Calculated properties

1. Sn5GeS2Se2Te2 [Cm]: optB88-vdW (remark: doubtful: the gap is so narrow that the bands may be inverted) electron effective mass 0.12 electron masses